Simulation summary

* am-InGaZnO4, O atom (bonded to 1 In, 1 Ga and 2 Zn; 3.12 Å from the defect) at an O vacancy holding one H (charge +1; as H on metal; the missing O was bonded to 3 In; nearest metals In at 2.0 Å, In at 2.1 Å, In at 2.3 Å, Zn at 3.1 Å and In at 3.1 Å): r2SCAN (remark: not checked against measurements; a learned potential made the glass; without the cell's charged background, about 0.2 eV higher per unit of positive charge; with the core hole its sign may differ) initial-state ΔBE(O 1s) vs. the O mean in the defect-free film 0.77 eV, initial-state O 1s core-level shift (CLS) from the same atom's binding energy in the pristine structure -0.13 eV